Calculations on the etch step (*N)ZrF3 + HF(g) + H2O(g) → *NH + H2O(g) + ZrF4(g) (HF breaking the last Zr-N back bond, with H2O as the proton's relay; once the site has reacted with 2 HF; Zr in place of the reacting Si atom; the site also has a dative bond to *NH2) on β-phase Si3N4 (0001) surface functionalized with NH2 at 6.0 groups/nm² and NH at 6.0 groups/nm² (1.50 nm² cell) with r2SCAN+rVV10 yield a d(N–H) of the new bond in the product of 1.01 angstrom.